Calculated properties

| crystal | space group | functional | small-sphere absorption in water over the 400–700 nm range [μm²/μm³] | small-sphere absorption in water over the 700–1350 nm range [μm²/μm³] |
|---|---|---|---|---|
| ScRhAl2 | Cmcm | DFT-r2SCAN | 19 | 5.6 |
| BaCuAl | P4/nmm | r2SCAN+rVV10 | 28 | 5.6 |
| Ba2Au2In | P4/mbm | DFT-r2SCAN | 30 | 9.0 |
| ZrMnGa2 | P4/mmm | DFT-r2SCAN | 14 | 5.0 |
| CaRuRhGe2 | I-4m2 | DFT-r2SCAN | 17 | 6.8 |
| FePd2 | P-3m1 | DFT-r2SCAN | 14 | 4.7 |
| Ti5Ta2Nb | Fmm2 | DFT-r2SCAN | 13 | 4.9 |
| Ca2Ga7Ge | P-4m2 | DFT-r2SCAN | 9.8 | 3.6 |
| Ba3Mg4Ge4 | Immm | DFT-r2SCAN | 9.0 | 2.1 |
| Sr2Cu2Zn3 | C2/m | DFT-r2SCAN | 26 | 5.3 |
| Zr2VCo2 | Immm | DFT-r2SCAN | 12 | 3.8 |
| HfZrFeRh | F-43m | DFT-r2SCAN | 14 | 5.9 |
| Ca2AgAu2Zn | Ibam | DFT-r2SCAN | 25 | 5.4 |
| Ca5Ag2Bi5 | C2/m | r2SCAN+rVV10 | 13 | 3.7 |
| Mg3Pd2In9 | Immm | DFT-r2SCAN | 10 | 2.8 |
| La4Sn | Imma | DFT-r2SCAN | 16 | 4.0 |
| YPt3Sb | I4mm | DFT-r2SCAN | 14 | 4.2 |
| Sr2PtGa4Sn2 | I4/mmm | DFT-r2SCAN | 12 | 4.9 |
| Zr2FeIr | Fm-3m | DFT-r2SCAN | 13 | 5.1 |
| Zr2Ru5GaB2 | P4/mbm | DFT-r2SCAN | 8.9 | 5.6 |
| La2Ru3PtGe4 | P-4m2 | DFT-r2SCAN | 15 | 7.2 |
| LaNi4Cu8 | I4/mmm | DFT-r2SCAN | 16 | 5.2 |
| Mg6PdCu | I4/mmm | DFT-r2SCAN | 11 | 2.8 |
| La3Au2Sn4 | C2/m | DFT-r2SCAN | 14 | 5.8 |
| BaAu2Sb2 | P4/nmm | r2SCAN+rVV10 | 17 | 7.7 |
| Ti5Mn4Au | P4/mmm | DFT-r2SCAN | 11 | 5.0 |
| Au3Sn4As | Cmmm | DFT-r2SCAN | 6.6 | 1.5 |
| SrMgZnAl2 | Imm2 | DFT-r2SCAN | 14 | 6.3 |
| Ca5AuZn2 | I4/mcm | DFT-r2SCAN | 49 | 5.1 |
| LaAu2Zn5 | Immm | DFT-r2SCAN | 19 | 3.8 |
| ZrPdCu2 | Cmcm | DFT-r2SCAN | 12 | 4.3 |
| Pd6Sn2S | P-62m | DFT-r2SCAN | 20 | 4.7 |